Computed values

Zr4CN3 [P4/mmm], neutral nitrogen vacancy (V_N) (site 2 of 2), biaxially strained by +2.4% in the (001) plane, cell of 32 atoms by DFT (PBEsol) → near-Fermi-level density of states (DOS, window half-width ≈ 0.4 eV) 0.310 states/eV per atom
TiNbCN [R3m], neutral niobium vacancy (V_Nb), periodic cell with 28 atoms by DFT (PBEsol) → near-Fermi-level density of states (DOS, window half-width ≈ 0.4 eV) 0.296 states/eV per atom
NbWS4 [P-6m2], neutral sulfur vacancy (V_S) (next to 3 Nb), periodic cell with 24 atoms by vdW-DF-cx → near-Fermi-level density of states (DOS, window half-width ≈ 0.4 eV) 0.289 states/eV per atom
TaVNbN3 [P3] by DFT (PBEsol) → near-Fermi-level density of states (DOS, window half-width ≈ 0.4 eV) 0.209 states/eV per atom, enthalpy of mixing ΔH_mix from the P-62m end members Ta2NbN3 and V2NbN3 16.66 meV atom⁻¹